DFT results

| Formula | System | Theory | Remark | ²H NMR quadrupolar coupling parameter C_Q [MHz] | Quadrupolar asymmetry |
|---|---|---|---|---|---|
| melt-quenched amorphous InGaZnO₄ (quench rate 270 K/ps) | H atom (neighbours Zn at 1.70 Å (which has 3 O), In at 1.78 Å (4 O); nearest O at 2.50 and 2.57 Å) at interstitial H (charge -1; as H on metal; nearest metals Zn at 1.7 Å, In at 1.8 Å, Ga at 2.5 Å, Zn at 3.3 Å and Zn at 3.3 Å) | DFT-r2SCAN | such values missed their lab check, which had only other elements; a learned potential made the glass; usually not the lowest form at this charge | 0.080 | 0.15 |